1. α-In2Se3-type monolayer Al2SeTe2 (Te-Al-Se-Al-Te, bottom to top), homogeneous switching at fixed lattice constants, s = 0 with the fourfold metal on the lower side and the sixfold on the upper, s the path length over all atoms: r2SCAN+rVV10 (remark: not checked against measurements) energy relative to the start at s = 0.31 Å 7.7 meV per 5-atom cell, energy relative to the start at s = 0.6 Å 24.8 meV per 5-atom cell, energy relative to the start at s = 0.88 Å 51.0 meV per 5-atom cell, energy relative to the start at s = 1.17 Å 78.1 meV per 5-atom cell, energy relative to the start at s = 1.46 Å 98.1 meV per 5-atom cell, energy relative to the start at s = 1.75 Å 109.4 meV per 5-atom cell